Calculated properties

[PBEsol on r2SCAN geometries] titanium disilicide (TiSi₂) (Cmcm, no. 63), W diffusion by exchange with a vacancy, on Ti's site, paired with a vacancy of Ti, axes a < c < b (remark: not checked against measurements; an upper bound; activation energies built on it missed their lab check): migration energy along [100] = 5.66 eV, upper bound on the migration barrier within the (010) plane = 5.66 eV, upper limit on the migration energy for diffusion in all three dimensions = 7.17 eV, maximum saddle-point energy of the dopant-moving jumps, with the lowest dopant–vacancy pair as zero = 4.44 eV
[HSE06 on r2SCAN+rVV10 geometries] polar orthorhombic Hf₀.₅Zr₀.₅O₂ (space group 29) with cation-site Lu at 6.25% and compensating O vacancies on 1.56% of the O sublattice, clamped to the polar phase's (111) plane at -2% biaxial strain, in its own lowest orientation, one quasi-random Hf15Zr15Lu2O63 cell (remark: not checked against measurements): relative energy (polar Pca2_1 film = 0) = -0.8 meV per formula unit
[r2SCAN ΔSCF on r2SCAN+rVV10 geometries] bare a-HfO₂ surface, C atom (in C5H7O2; bonded to O and 2 C; one of 2 alike) of reacted acetylacetone (enol) (split into C5H7O2 (on Hf) and H (on O)), coverage 0.84 per nm² (remark: not checked against measurements; one small patch, and a learned potential made the glass; other products may be lower): initial-state part of the C 1s shift (relative to C bonded to O and 2 C in gaseous Hacac, C-O 1.25 Å, C-C 1.43 to 1.50 Å) = 1.64 eV
[DFT (PBEsol)] adsorbate-free Ir(111), band of the antisymmetric C-H stretch of CH3 bonded to N (2 modes per cell) at the reacting site after the step SiMe3* → SiMe2* + Me* (earlier: SiMe3(NMe2) dissociates at its bond to NMe2), 1.0 nm² cell (remark: the product may have lower forms): mean bond distance of the stretching bonds = 1.106 Å
[r2SCAN meta-GGA] amorphous oxide with a metal composition of In:Ga:Zn = 4:2:3, In atom (with a share of the trapped electrons; neighbours O at 2.15, 2.17, 2.18, 2.22 and 2.38 Å; nearest metal In at 3.16 Å; 1.99 Å from the defect) at an O vacancy holding one H (charge -1; as H on metal; the missing O was bonded to 3 In and 1 Zn; nearest metals In at 2.0 Å, In at 2.0 Å, Zn at 2.3 Å, In at 2.7 Å and Zn at 3.2 Å) (remark: not checked against measurements; a learned potential made the glass; it may ionize in a larger cell; metals trap two of the electrons, and in HSE06 such forms are almost never as stable as charge +1; without the cell's charged background, about 0.2 eV higher per unit of positive charge; with the core hole its sign may differ): initial-state chemical shift of the In 1s binding energy from its mean in the defect-free film = -0.26 eV, In 1s binding energy shift without final-state effects, relative to the same atom in the absence of the defect = 0.29 eV
[RPBE//rev-vdW-DF2] the reaction CH3* → CH2* + H* on Si-terminated CoSi2(111) precovered with 5.4 CH3 per nm², 1.12 nm² cell (remark: not checked against measurements; the surface itself rearranges; the layer rearranges into a lower form than its reference): ΔE_r (each adsorbed species calculated separately) = 0.52 eV
[r2SCAN with HSE06 band edges] zinc-blende gallium phosphide (F-43m, no. 216), Pt interstitial (Ptᵢ) (remark: a lower state may be missing; spin-orbit coupling matters here, and is left out; less sure for a partly filled d or f shell; a charge may not be stable): (+/2+) thermodynamic transition level above the valence band edge = 0.14 eV, (+/2+) thermodynamic transition level below the conduction band edge = 2.12 eV
[HSE06 on r2SCAN geometries] low-density amorphous structure of InGaZnO₄ at 5.53 grams per cubic centimetre, In atom (bonded to 6 O; 3.59 Å from the defect) at an O vacancy with one H 3.2 Å away (charge -1; as H on metal; the missing O was bonded to 3 In and 1 Ga; the metals nearest to the vacant site are Zn at 1.4 Å, In at 1.8 Å, In at 2.3 Å, Ga at 3.0 Å and Ga at 3.5 Å) (remark: such values missed their lab check, which had only other elements; a learned potential made the glass; metals trap two of the electrons, and in HSE06 such forms are almost never as stable as charge +1; includes a lasting rearrangement of the glass): ¹¹⁵In nuclear quadrupole coupling constant (C_Q) = -131 MHz
[r2SCAN with a full core hole] amorphous Ga-Zn oxide (Ga:Zn = 1:5), O atom (neighbours Ga at 1.84 Å (which has 4 O), Zn at 1.91 Å (3 O), Zn at 1.99 Å (4 O); 3.03 Å from the defect) at an O vacancy (charge +2; the missing O was bonded to 1 Ga and 3 Zn; nearest metals Zn at 2.3 Å, Zn at 2.4 Å, Zn at 2.5 Å, Ga at 3.1 Å and Zn at 3.4 Å), 1 eV broadening, energy scale calibrated to ZnO's measured peak (remark: not checked against measurements; a learned potential made the glass; includes a lasting rearrangement of the glass): O K-edge absorption intensity at the top of peak 1 of 2 (as a cross section) = 1.12 Mb, σ_peak (O K-edge, 2nd of 2 peaks) = 0.47 Mb
[RPBE//rev-vdW-DF2] adsorbed H atom on CO-precovered Ru(10-15), CO precoverage 5.9 × 10¹⁴ cm⁻², 1.69 nm² cell (remark: the same calculation in rev-vdW-DF2 missed its lab check on clean surfaces): H₂(g)-referenced formation energy = -0.42 eV
[DFT (PBEsol)] Tm:HfO₂ in the antipolar Pbca phase, 12.5 cation% Tm, with compensating V_O on 3.12% of O sites, stress-free, one quasi-random Hf28Tm4O62 cell (remark: not checked against measurements): shortest edge length of the pseudo-cubic unit cell = 5.033 Å, intermediate pseudocubic lattice constant = 5.100 Å, longest pseudocubic lattice parameter = 5.234 Å
[r2SCAN molecular dynamics] disilicon dinitride oxide (Si₂N₂O), recoil event initiated on the nitrogen sublattice, sinoite structure, axes c < b < a, bonded to 3 Si, 200-atom cell at 0 K, kicked about 3° off [-100], 76° from pointing at a bonded neighbour, on a line that passes 0.2 Å from the N atom 3.9 Å ahead, one trajectory after a recoil of 18.8 eV: excess potential energy over the defect-free crystal at t = 27.24 fs = 12.90 eV, excess potential energy over the defect-free crystal at t = 39.48 fs = 16.19 eV, excess potential energy over the defect-free crystal at t = 59.79 fs = 14.61 eV, excess potential energy over the defect-free crystal at t = 86.94 fs = 13.64 eV, excess potential energy over the defect-free crystal at t = 131.38 fs = 13.53 eV, excess potential energy over the defect-free crystal at t = 194.34 fs = 12.95 eV
[r2SCAN+rVV10] a single Cu adatom on Ni(111) under 1.5% of biaxial tension (remark: not checked against measurements): hopping diffusion barrier E_hop along the lowest-barrier direction = 0.093 eV
[r2SCAN meta-GGA] silica (SiO₂) (P3₁21, no. 152), mode I cleavage on (01-12), α-quartz structure, cut between atomic planes 0.23 Å apart, with O outermost on one side and Si on the other (remark: not checked against measurements; a lower magnetic state may have been missed; may depend on the slab's thickness; the indices depend on the axes' setting, which may be turned 180° about c from the usual one): unrelaxed work of separation (both surfaces combined) = 6.95 J/m², unrelaxed cleavage energy per broken bond = 5.38 eV
[HSE06 hybrid DFT] hexagonal gallium nitride, vacancy-Mg pair (V(Ga)–Mg(Ga)), net spin 2 μB at charge +2 and 1 μB at charge +1 (remark: the same atoms are lower as another defect): (+/2+) thermodynamic transition level above the valence band edge = 0.48 eV, (+/2+) thermodynamic transition level below the conduction band edge = 2.73 eV
[rev-vdW-DF2] BF* + * → B* + F* on Rh(100), with * a surface site (remark: not checked against measurements): ΔE_r (each adsorbed species calculated separately) = 0.97 eV
[ωB97M-V/C-PCM//B3LYP-D4] HF₂⁻ attack on Zn(OH)(H₂O)₂–OIn(OH)₂(H₂O) with Zn–O bond rupture in water (molecular model of indium, gallium, zinc or tin oxides such as IGZO or ITO), 3 further explicit waters, etchant at 1 mol/L, a path on which the metal first binds the new group (remark: this method missed its lab check; the change with temperature is unreliable; the metal has fewer neighbors than in many solids, so may react far more easily than its film; the metal may hold too few waters; ωB97M-V's barriers on metals are below measured ones; forms with a further bridge, which can be much lower, were left out): log10 of the per-bond transition state theory rate in s⁻¹ at 80 °C in 1 M etchant = 8.4
[r2SCAN meta-GGA] amorphous Ga₂O₃ (a-Ga₂O₃), Ga atom (with a share of the trapped electrons; neighbours O at 1.87, 1.89 and 1.96 Å; nearest metal Ga at 2.49 Å; 1.41 Å from the defect) at an O vacancy (charge 0; the missing O was bonded to 2 Ga; nearest metals Ga at 1.4 Å, Ga at 1.6 Å, Ga at 2.7 Å, Ga at 3.6 Å and Ga at 3.6 Å) (remark: not checked against measurements; a learned potential made the glass; with the core hole its sign may differ): initial-state chemical shift of the Ga 1s binding energy from its mean in the defect-free film = 0.29 eV, Ga 1s binding energy shift without final-state effects, relative to the same atom in the absence of the defect = 0.42 eV
[G0W0@ωB97X-D3(BJ)//ωB97X-D3(BJ)] gaseous Sn(iPr), name: isopropyltin (remark: not checked against measurements): negative of the energy of occupied level 1 relative to vacuum, counted from the highest, degenerate levels grouped = 6.6 eV, negative of the energy of occupied level 2 relative to vacuum, counted from the highest, degenerate levels grouped = 8.2 eV, negative of the energy of occupied level 3 relative to vacuum, counted from the highest, degenerate levels grouped = 8.5 eV, negative of the energy of occupied level 4 relative to vacuum, counted from the highest, degenerate levels grouped = 12.2 eV, negative of the energy of occupied level 5 relative to vacuum, counted from the highest, degenerate levels grouped = 12.2 eV, negative of the energy of occupied level 6 relative to vacuum, counted from the highest, degenerate levels grouped = 12.6 eV
[PBEsol on HSE06 geometries] cubic yttrium oxide (Ia-3, no. 206), Sc at the Y position (Sc(Y)), charge +1, spin 1/2, on the Y site with 6 O at a mean 2.28 Å, about C1 symmetry, nucleus: Sc with 6 O at 2.07 to 2.29 Å, part of the defect, 2.29 Å from the atom with the most spin (remark: transition-metal guests' couplings missed their lab check): isotropic component of the ⁴⁵Sc hyperfine interaction = -7.55 MHz, (A_∥ − a_iso)/2 for the ⁴⁵Sc nucleus = 0.38 MHz
[r2SCAN+rVV10] non-crystalline Y₂Si₂O₇, reaction Si-O + NH3 → Si-NH2 + H-O of one molecule with one Si-O bond, at one 1.64 Å bond picked as typical, with the attacked Si bonded to 4 O, and the leaving O to 1 Si and 2 Y at angles of 121° and 128° to the bond (remark: a learned potential made the glass; other bonds change too): ZPE correction to the energy of the reactant complex (relative to the isolated molecule and pristine glass) = 0.14 eV, ZPVE contribution to the reaction energy ΔE_r (w.r.t. the gas-phase reactant and guest-free glass) = 0.13 eV
[RPBE//rev-vdW-DF2] Rh(CH₂CHCH₂)(CO) on MnP-type RhSi(011) (axes b < a < c), Si termination, precovered with 15.2 Si per nm², 1.58 nm² cell (remark: the same calculation in rev-vdW-DF2 missed its lab check on clean surfaces; the clean surface was searched harder than the layer): ΔΔE_ads vs. clean surface (positive = weaker binding) = 0.32 eV
[r2SCAN meta-GGA] HfZrO4 (Pc), C on O's site next to Ta on Hf's site, an ordered alloy, in its lowest form at each charge (remark: its two charges lie on unlike sites or axes; not checked against measurements): (−/3+) thermodynamic transition level above the valence band edge = 2.02 eV, d(E_T − E_V)/dp, +3/-1 level = -2 meV/GPa, pressure coefficient of the (+3/-1) transition level relative to the conduction band, as depth below the CBM = 15 meV/GPa
[HSE06 on r2SCAN+rVV10 geometries] polar orthorhombic (Pca21) HfO2 with Nd on 6.25% of the cation sites and compensating vacancies on 1.56% of the O sites, clamped to the polar phase's (001) plane at 0% biaxial strain, in its own lowest orientation, one quasi-random Hf30Nd2O63 cell (remark: not checked against measurements): relative energy (polar Pca2_1 film = 0) = 0.0 meV per formula unit